Simulation summary

MgHf₃ in #139 / r2SCAN / hafnium 5d occupation number per atom 3.2 / hafnium 5d band centre (filled states only, Fermi level at zero) -1.36 eV
Ag₃BiF₇ in #8 / r2SCAN / silver 4d occupation number per atom 9.7 / centroid of the occupied Ag 4d PDOS (E_VBM = 0) -1.47 eV / bismuth 6s occupation number per atom 1.8 / centroid of the occupied Bi 6s PDOS (E_VBM = 0) -8.09 eV / bismuth 6p occupation number per atom 1.0 / centroid of the occupied Bi 6p PDOS (E_VBM = 0) -4.80 eV
Ac₆ZnSi₂S₁₄ in #143 / r2SCAN+rVV10 / sulfur 3p occupation number per atom 4.7 / centroid of the occupied S 3p PDOS (E_VBM = 0) -1.98 eV
VRh₈ in #139 / r2SCAN / vanadium 3d occupation number per atom 3.7 / vanadium 3d band centre (filled states only, Fermi level at zero) -2.28 eV / rhodium 4d occupation number per atom 8.2 / rhodium 4d band centre (filled states only, Fermi level at zero) -3.01 eV
Y₂Ir₃Ge₅ in #72 / r2SCAN / germanium 4p occupation number per atom 2.8 / germanium 4p band centre (filled states only, Fermi level at zero) -4.06 eV
ZnCoGeO₄ in #91 / r2SCAN+U / germanium 4p occupation number per atom 0.9 / centroid of the occupied Ge 4p PDOS (E_VBM = 0) -5.42 eV / oxygen 2p occupation number per atom 5.2 / centroid of the occupied O 2p PDOS (E_VBM = 0) -3.53 eV
Cu₂MgAsSe₄ in #121 / r2SCAN / copper 3d occupation number per atom 9.7 / copper 3d band centre (filled states only, Fermi level at zero) -2.29 eV / arsenic 4s occupation number per atom 1.8 / arsenic 4s band centre (filled states only, Fermi level at zero) -11.43 eV / arsenic 4p occupation number per atom 2.8 / selenium 4p occupation number per atom 4.8
LaFe4B in P6/mmm / r2SCAN / lanthanum 5d occupation number per atom 2.5 / lanthanum 5d band centre (filled states only, Fermi level at zero) -2.75 eV / lanthanum 4f occupation number per atom 0.2 / lanthanum 4f band centre (filled states only, Fermi level at zero) -1.96 eV / iron 3d occupation number per atom 6.7 / iron 3d band centre (filled states only, Fermi level at zero) -2.60 eV